Calculated properties

rev-vdW-DF2 gives RuCl2(CO)2 on Al/Ru-terminated RuAl(110) a shortest bond from adsorbate Ru to surface Al of 2.50 Å, a shortest bond from adsorbate Ru to surface Ru of 2.70 Å, a shortest bond from adsorbate C to surface Ru of 2.10 Å, a shortest bond from adsorbate C to surface Al of 2.31 Å, a shortest bond from adsorbate O to surface Ru of 2.29 Å and a shortest bond from adsorbate Cl to surface Ru of 2.48 Å.